Task: estimate the binary-encounter-Bethe (BEB) theory on Hartree-Fock orbitals with an ωB97M-V threshold result for gaseous AlMeI2 (name: diiodo(methyl)aluminium) (remark: this method missed its lab check).
Answer: total electron-impact ionization cross section at the peak 16.1 Å²

Task: estimate the binary-encounter-Bethe (BEB) theory on G0W0 levels//ωB97X-D3(BJ) result for gaseous Ti(SiH3)4 (name: tetrakis(silyl)titanium) (remark: not checked against measurements).
Answer: total electron-impact ionization cross section at the peak 23.9 Å² and electron energy at the ionization cross section maximum 58 eV

Q: What does binary-encounter-Bethe (BEB) theory on G0W0 levels//ωB97X-D3(BJ) give for gaseous TiMe (name: methyltitanium) (remark: not checked against measurements)?
A: The total electron-impact ionization cross section at the peak is 9.19 Å² and the electron energy at the ionization cross section maximum is 62 eV.

Q: What does binary-encounter-Bethe (BEB) theory on Hartree-Fock orbitals with an ωB97M-V threshold give for gaseous AlMe2(OtBu) (name: (tert-butoxo)dimethylaluminium) (remark: this method missed its lab check)?
A: The total electron-impact ionization cross section at the peak is 20.6 Å².

Task: estimate the binary-encounter-Bethe (BEB) theory on G0W0 levels//ωB97X-D3(BJ) result for gaseous SiClBr2 (name: dibromochlorosilyl radical) (remark: this method missed its lab check).
Answer: total electron-impact ionization cross section at the peak 14.9 Å²

Task: estimate the binary-encounter-Bethe (BEB) theory on Hartree-Fock orbitals with an ωB97M-V threshold result for gaseous SiCpMe3 (name: (cyclopentadienyl)trimethylsilane) (remark: this method missed its lab check).
Answer: total electron-impact ionization cross section at the peak 22.8 Å²

Q: What does binary-encounter-Bethe (BEB) theory on Hartree-Fock orbitals with an ωB97M-V threshold give for gaseous SiHEt3 (name: triethylsilane) (remark: this method missed its lab check)?
A: The total electron-impact ionization cross section at the peak is 20.4 Å².

Task: estimate the binary-encounter-Bethe (BEB) theory on G0W0 levels//ωB97X-D3(BJ) result for gaseous BH2(SMe) (name: (methanethiolato)borane) (remark: this method missed its lab check).
Answer: total electron-impact ionization cross section at the peak 9.68 Å²

Task: estimate the binary-encounter-Bethe (BEB) theory on G0W0 levels//ωB97X-D3(BJ) result for gaseous ZnEt(NMe2) (name: (dimethylamido)(ethyl)zinc) (remark: this method missed its lab check).
Answer: total electron-impact ionization cross section at the peak 17.8 Å²

Q: What does binary-encounter-Bethe (BEB) theory on G0W0 levels//ωB97X-D3(BJ) give for gaseous C2H5Br (name: bromoethane) (remark: this method missed its lab check)?
A: The total electron-impact ionization cross section at the peak is 10.3 Å².

Task: estimate the binary-encounter-Bethe (BEB) theory on G0W0 levels//ωB97X-D3(BJ) result for gaseous Ca(O2CH)2 (name: bis(formato)calcium) (remark: this method missed its lab check).
Answer: total electron-impact ionization cross section at the peak 12.7 Å²

Q: What does binary-encounter-Bethe (BEB) theory on Hartree-Fock orbitals with an ωB97M-V threshold give for gaseous SiPhF3 (name: trifluoro(phenyl)silane) (remark: this method missed its lab check)?
A: The total electron-impact ionization cross section at the peak is 16.1 Å².

Q: What does binary-encounter-Bethe (BEB) theory on G0W0 levels//ωB97X-D3(BJ) give for gaseous BH(PH3) (name: hydrido(phosphine)boron) (remark: this method missed its lab check)?
A: The total electron-impact ionization cross section at the peak is 8.09 Å².

Task: estimate the binary-encounter-Bethe (BEB) theory on G0W0 levels//ωB97X-D3(BJ) result for gaseous BF2(NH3) (name: amminedifluoroboron) (remark: this method missed its lab check).
Answer: total electron-impact ionization cross section at the peak 7.44 Å²

Task: estimate the binary-encounter-Bethe (BEB) theory on G0W0 levels//ωB97X-D3(BJ) result for gaseous WHEt5 (name: pentaethylhydridotungsten) (remark: not checked against measurements).
Answer: total electron-impact ionization cross section at the peak 39.6 Å² and electron energy at the ionization cross section maximum 68 eV

Q: What does binary-encounter-Bethe (BEB) theory on G0W0 levels//ωB97X-D3(BJ) give for gaseous Al(CF3)Cl2 (name: dichloro(trifluoromethyl)aluminium) (remark: this method missed its lab check)?
A: The total electron-impact ionization cross section at the peak is 13.5 Å².

Q: What does binary-encounter-Bethe (BEB) theory on G0W0 levels//ωB97X-D3(BJ) give for gaseous ZnF(OH) (name: fluoro(hydroxo)zinc) (remark: this method missed its lab check)?
A: The total electron-impact ionization cross section at the peak is 6.15 Å².

Q: What does binary-encounter-Bethe (BEB) theory on G0W0 levels//ωB97X-D3(BJ) give for gaseous TiCl4 (name: titanium tetrachloride) (remark: not checked against measurements)?
A: The total electron-impact ionization cross section at the peak is 16.5 Å² and the electron energy at the ionization cross section maximum is 71 eV.

Task: estimate the binary-encounter-Bethe (BEB) theory on Hartree-Fock orbitals with an ωB97M-V threshold result for gaseous SiMe2(OtBu) (name: (tert-butoxo)dimethylsilicon) (remark: this method missed its lab check).
Answer: total electron-impact ionization cross section at the peak 20.8 Å²

Task: estimate the binary-encounter-Bethe (BEB) theory on G0W0 levels//ωB97X-D3(BJ) result for gaseous WO(NMe2) (name: (dimethylamido)oxotungsten) (remark: not checked against measurements).
Answer: total electron-impact ionization cross section at the peak 15.8 Å² and electron energy at the ionization cross section maximum 74 eV

Q: What does binary-encounter-Bethe (BEB) theory on Hartree-Fock orbitals with an ωB97M-V threshold give for gaseous PFCl (name: chlorofluorophosphorus) (remark: this method missed its lab check)?
A: The total electron-impact ionization cross section at the peak is 6.93 Å².

Q: What does binary-encounter-Bethe (BEB) theory on Hartree-Fock orbitals with an ωB97M-V threshold give for gaseous TeO(OH) (name: hydroxooxotellurium) (remark: this method missed its lab check)?
A: The total electron-impact ionization cross section at the peak is 7.18 Å².

Q: What does binary-encounter-Bethe (BEB) theory on G0W0 levels//ωB97X-D3(BJ) give for gaseous GaCl2(dmae) (name: dichloro(2-dimethylaminoethoxo)gallium) (remark: this method missed its lab check)?
A: The total electron-impact ionization cross section at the peak is 24.0 Å².

Task: estimate the binary-encounter-Bethe (BEB) theory on G0W0 levels//ωB97X-D3(BJ) result for gaseous CoCp(PMe3) (name: (cyclopentadienyl)(trimethylphosphine)cobalt) (remark: not checked against measurements).
Answer: total electron-impact ionization cross section at the peak 31.0 Å² and electron energy at the ionization cross section maximum 76 eV